Simulation summary

[r2SCAN meta-GGA] Zr3IrAu2Al3 [#189]: Bader partial charge averaged over Zr sites = 1.69 e, Bader partial charge averaged over Ir sites = -4.16 e, Bader partial charge averaged over Au sites = -2.89 e, Bader partial charge averaged over Al sites = 1.63 e
[r2SCAN meta-GGA] Pd5Pt5In2 [#12]: Bader partial charge averaged over Pd sites = -0.09 e, Bader partial charge averaged over Pt sites = -0.31 e, Bader partial charge averaged over In sites = 1.00 e
[r2SCAN+rVV10] Ba6In2OF [Fm-3m]: Bader partial charge averaged over Ba sites = 1.08 e, Bader partial charge averaged over In sites = -2.04 e, Bader partial charge averaged over O sites = -1.48 e, Bader partial charge averaged over F sites = -0.90 e
[r2SCAN meta-GGA] Y2ZnSi2 [C2/m]: Bader partial charge averaged over Y sites = 1.58 e, Bader partial charge averaged over Zn sites = -0.65 e, Bader partial charge averaged over Si sites = -1.26 e